diffusion of the interstitial N along the Σ7 (321)[-111] symmetric tilt grain boundary in CsCl-type NiAl / DFT (PBEsol) (remark: not checked against measurements) / segregation energy relative to the same defect in bulk NiAl (negative = favourable): -1.09 eV